DFT results

## CoSe2, (100) slab, ca. 9 Å thick, outermost selenium exchanged for tellurium
PBEsol results
average DOS within approximately ±0.2 eV of the Fermi level: 0.585 states/eV per atom

## Zn4MnZr (F-43m, #216)
r²SCAN results
elastic stiffness coefficient c44: 64.41 GPa
largest atomic spin magnetic moment: 3.423 Bohr magnetons
atomic orbital magnetic moment (most magnetic element): 0.010 Bohr magnetons
Poisson's ratio (Voigt–Reuss–Hill average): 0.236
aggregate compressional wave velocity V_P: 4.924 km s⁻¹
isotropic aggregate V_S: 2.896 km s⁻¹

## Ga2Ni4VZr (P4/mmm, #123)
PBEsol results
average DOS within approximately ±0.4 eV of the Fermi level: 0.765 states/eV per atom
VNi2Ga–ZrNi2Ga mixing energy (Fm-3m endmembers as reference): -0.567 meV atom⁻¹

## ZnIrMnTi, (110) slab, ca. 8 Å thick, outermost titanium exchanged for zirconium
r²SCAN results
vacuum work function: 4.35 eV

## GaPdHf4 (P4/mcc, #124)
HSE06 results
average DOS within approximately ±0.4 eV of the Fermi level: 0.792 states/eV per atom

## InSn2SbSe5 (Cmc2_1, #36), freestanding sheet, 1L
LDA results
ionization energy: 5.01 eV

## TaNiGa (P-62m), (10-10) surface, 5.4 Å film
r²SCAN+rVV10 results
surface energy σ: 3.07 J m-2

## Ga2AgAsSe2(100) (I-4m2, #119), 8.0 Å thin film
MACE-MPA-0 (machine-learned potential) results
surface energy σ: 0.35 J m-2

## chalcopyrite AlCuS2, Pt_Al defect, 1 in every 8 substituted
revM06 results
theoretical largest spacing between adjacent energy levels near the Fermi level: 1.991 eV
theoretical energy gap between occupied and unoccupied states: 0.000 eV
largest atomic spin magnetic moment: 0.513 Bohr magnetons
expt.: undoped AlCuS2 (chalcopyrite, I-42d): band gap = 3.49 eV (direct)

## Sc3RuGa2Al3 (P-62m)
HSE06 results
theoretical E_g: 0.00 eV

## LaSeCl(100) (Pnma, #62), 18.8 Å thin film
HSE06 results
theoretical minimum direct energy gap: 2.159 eV

## Cu5Pd6Ge (Cmmm, #65)
r²SCAN results
theoretical E_g: 0.00 eV

## La2SbTe3 (P4/nmm, #129)
HSE06 results
remark: doubtful: it includes the strain energy of another functional's geometry
E_f: -1.54 eV atom⁻¹

## RuCo3Zr3Mg (Cm, #8)
MACE-MPA-0 (machine-learned potential) results
MgZr3Ru4–MgZr3Co4 mixing energy (R-3m endmembers as reference): 1.72 meV atom⁻¹

## Cs2GeSe4 (C2/m, #12), Ba_Cs defect (site 2 of 2), 1 in every 12 substituted
PET-OMat-S (machine-learned potential) results
ΔE_sub: -1.31 eV

## Sr2MnGaO5 (Ima2), neutral Cu interstitial, 36-atom cell
PBEsol results
average DOS within approximately ±0.4 eV of the Fermi level: 0.067 states/eV per atom
spin polarization ratio near the Fermi energy: 44.44 %
net spin magnetization integrated over the cell: 16.99 Bohr magnetons
largest atomic spin magnetic moment: 3.498 Bohr magnetons

## Pt4SSe2Te5 (P3m1, #156), neutral V_Pt defect (site 2 of 4), 36-atom supercell, referenced to the pure elements
optB88-vdW results
remark: doubtful: it includes the strain energy of another functional's geometry
E_f: 1.34 eV

## PbInClI2 (Cmcm, #63), freestanding sheet, 2 layers thick
HSE06 results
electron affinity (EA): 2.91 eV

## WOBr2I2 (C2/m, #12), S_Br defect, 16.7% S doping
r²SCAN+rVV10 results
average DOS within approximately ±0.4 eV of the Fermi level: 0.411 states/eV per atom

## Ga2RuCa (R-3m, #166), neutral V_Ca defect, 32 atoms/cell
r²SCAN results
average displacement of first-nearest-neighbor atoms away from the defect site: -0.008 Å
maximum host-atom displacement: 0.227 Å

## Fr2PdSe2 (Immm)
HISS results
theoretical largest spacing between adjacent energy levels near the Fermi level: 2.150 eV
theoretical energy gap between occupied and unoccupied states: 2.150 eV

## AlIn6Sb7 (Cm, #8), Pb_In defect (site 4 of 6), 1 in every 18 substituted
BEEF-vdW results
remark: doubtful: it includes the strain energy of another functional's geometry
ΔE_sub: 0.78 eV

## MgH4O2I2 (C2/m, #12)
WC results
theoretical largest spacing between adjacent energy levels near the Fermi level: 4.071 eV
theoretical energy gap between occupied and unoccupied states: 4.071 eV

## GaAl5 (P-6m2)
HISS+SOC results
theoretical E_g: 0.00 eV